{"formula": "a-Si3N4 with 4.3 F/nm² and 4.3 NH/nm²", "case": "Cl atom (bonded to Zr; one of 4 alike) of intact adsorbed ZrCl4, coverage 0.86 × 10¹⁴ cm⁻²", "xc": "r²SCAN ΔSCF on r²SCAN+rVV10 geometries", "remark": "its lab check passed, but had no case like this; one small patch, and a learned potential made the glass; the surface is metastable, as it has a lower form", "core-level Cl 2p3/2 binding energy (from the vacuum level of the adsorbate-free surface, calibrated to one measured line) [eV]": 203.88}
{"formula": "chlorinated (0001) surface of α-Al2O3 carrying 5.1 terminal (singly bonded) Cl and 5.1 bridging OH per nm²", "case": "surface Cl atom (bonded to Al, and to Zr of the adsorbate; 0.1 Å below the adsorbate-free surface's top heavy atom) beside the adsorbed product of the step O-H* + Zr(NMe2)4 → O-Zr(NMe2)3* + HNMe2, coverage 0.73 × 10¹⁴ cm⁻²", "xc": "PBEsol ΔSCF on r²SCAN+rVV10 geometries", "remark": "its lab check passed, but had no case like this; the product may have lower forms", "core-level Cl 2p3/2 binding energy (from the vacuum level of the adsorbate-free surface, calibrated to one measured line) [eV]": 206.69}
{"formula": "adsorbate-free Ir(111)", "case": "Cl atom (bonded to W; Cl-W 2.35 Å) of intact adsorbed WCl6, coverage 0.98 × 10¹⁴ cm⁻²", "xc": "RPBE ΔSCF on r²SCAN+rVV10 geometries", "remark": "its lab check passed, but had no case like this; at best metastable, as a reacted form is lower; a charge-transfer final state, so the main line may lie higher", "core-level Cl 2p3/2 binding energy (from the Fermi level, calibrated to one measured line) [eV]": 197.48}
{"formula": "hydroxylated monoclinic HfO2(-111), with 2.3 terminal OH and 2.3 bridging OH per nm²", "case": "Cl atom (in Cl2OV; bonded to V, and to Hf of the surface) of the adsorbed product of the step O-H* + VOCl3 → O-VOCl2* + HCl, coverage 0.76 per nm²", "xc": "PBEsol ΔSCF on r²SCAN+rVV10 geometries", "remark": "its lab check passed, but had no case like this; the product may have lower forms", "core-level Cl 2p3/2 binding energy (from the vacuum level of the adsorbate-free surface, calibrated to one measured line) [eV]": 203.82}